When P4132 Ta3Al2C(110) on Ama2 Sr2SnS4(010) is calculated with r2SCAN+rVV10 with HSE06 band edges (remark: this method failed a lab check: a barrier's change between two metals on one substrate), the electron barrier is 1.03 eV and the hole barrier is 2.55 eV.

We ran r2SCAN+rVV10 on P63/mmc Ta2AlC(0001) on P63/mmc GaS(0001) and found that its shortest distance across is 2.44 Å and its interface dipole is -0.230 eV.

We ran r2SCAN+rVV10 on a monoclinic HfO2(11-1)/MgSe2(100) junction and found that its work of separation is 0.610 J/m², its shortest distance across is 2.04 Å and its interface dipole is -0.506 eV.

When a LaRh(010)/BaSnO3(100) junction is calculated with r2SCAN+rVV10, the shortest distance across is 2.70 Å and the interface dipole is -0.914 eV.